Calculated properties

AgScSe2 (P3m1) was studied in r2SCAN, where its optical dielectric constant calculated with r2SCAN equals 8.45. Na2SnSb2 (I-42d) was studied in r2SCAN, where its optical dielectric constant calculated with r2SCAN equals 10.81. galenobismutite (PbBi2S4) was studied in r2SCAN, where its optical dielectric constant calculated with r2SCAN equals 12.23. monoclinic LiSbS2 (C2/m) was studied in r2SCAN, where its optical dielectric constant calculated with r2SCAN equals 7.17.